{"formula": "(111)-oriented silicon in which every top surface atom carries one H atom", "case": "etch step (*Si)GeH2Cl + HF(g) → *SiH + GeH2ClF(g) (HF breaking the last Ge-Si back bond), 1.15 nm² cell", "xc": "rev-vdW-DF2//r2SCAN+rVV10", "remark": "r2SCAN+rVV10 missed its lab check on barriers", "activation barrier (from the adsorbed state) [eV]": 1.94, "transition-state energy (relative to the separated reactants) [eV]": 1.65, "reverse barrier (from the adsorbed products) [eV]": 1.80}
{"formula": "surface product of (t-BuN)2Mo(NMe2)2 + O-H* → O-Mo(N-t-Bu)2(NMe2)* + NHMe2 on a-SiO2 with 4.1 OH sites per square nanometer", "case": "reaction Mo(NtBu)2(NMe2)* + H2 → MoH(NtBu)2* + HNMe2, 1.45 nm² cell", "xc": "HSE06-D3(BJ)//r2SCAN+rVV10", "remark": "not checked against measurements; one patch of a glass that a learned potential made; the slab has a lower form", "activation barrier (from the adsorbed state) [eV]": 1.25, "transition-state energy (relative to the separated reactants) [eV]": 1.16, "reaction energy (from the separated reactants to the adsorbed products) [eV]": -0.26, "reaction energy (from the separated reactants to the separated products) [eV]": 0.70, "desorption energy of the gaseous product [eV]": 0.96}